Computed values

bare W(110) surface, dichlorobis(cyclopentadienyl)hafnium adsorbed on a full inhibitor layer of butanethiol (bound by BuSH → C4H9S* + ½ H2; 6.1 per nm²), 1.48 nm² cell, gas at 10 Pa
functional: transition-state theory on optB88-vdW//r2SCAN+rVV10
remark: not checked against measurements; with estimated vibrations
log10 of the equilibrium fractional coverage by the intact molecule, ignoring reactions (250 °C): -9.7

clean (100) surface of TiN, bis(ethylcyclopentadienyl)ruthenium adsorbed on a full inhibitor layer of CF3C2H4SH (bound by CF3C2H4SH → C3H4SF3* + ½ H2; 5.6 per nm²), less one molecule per cell,, 1.78 nm² cell, gas at 10 Pa
functional: transition-state theory on optB88-vdW//r2SCAN+rVV10
remark: not checked against measurements; with estimated vibrations
log10 of the equilibrium fractional coverage by the intact molecule, ignoring reactions (250 °C): -6.1

a-HfO2 slab with 6.7 surface OH per nm², (cyclopentadienyl)tris(dimethylamido)hafnium adsorbed on a full inhibitor layer of 1,2,4-triazole (bound by triazole + OH* → C2H2N3* + H2O; 4.2 per nm²), 1.19 nm² cell, gas at 10 Pa
functional: transition-state theory on ωB97M-V//r2SCAN+rVV10
remark: not checked against measurements; one patch of a glass that a learned potential made; with estimated vibrations
log10 of the equilibrium fractional coverage by the intact molecule, ignoring reactions (250 °C): -9.7

bare Cu(100), MoCl5 adsorbed, 1.01 nm² cell, gas at 10 Pa
functional: transition-state theory on r2SCAN+rVV10
log10 of the equilibrium fractional coverage by the intact molecule, ignoring reactions (250 °C): 0.0

a-SiO2 slab with 4.1 surface OH per nm², RuO4 adsorbed on a full inhibitor layer of (dimethylamino)dimethyl(octyl)silane (bound by SiMe2(nOct)(NMe2) + H* → SiC10H23* + C2H7N; 2.8 per nm²), less one molecule per cell,, 1.45 nm² cell, gas at 10 Pa
functional: transition-state theory on optB88-vdW//r2SCAN+rVV10
remark: not checked against measurements; a better pose may have been missed; one patch of a glass that a learned potential made; the reference layer relaxed to a lower form; the slab has a lower form; with estimated vibrations
log10 of the equilibrium fractional coverage by the intact molecule, ignoring reactions (250 °C): -6.8

bare Ru(0001) surface, trihydrido(trimethylamine)aluminium adsorbed on a full inhibitor layer of butanethiol (bound by BuSH → C4H9S* + ½ H2; 5.7 per nm²), less one molecule per cell,, 1.57 nm² cell, gas at 10 Pa
functional: transition-state theory on optB88-vdW//r2SCAN+rVV10
remark: not checked against measurements; with estimated vibrations
log10 of the equilibrium fractional coverage by the intact molecule, ignoring reactions (250 °C): -7.0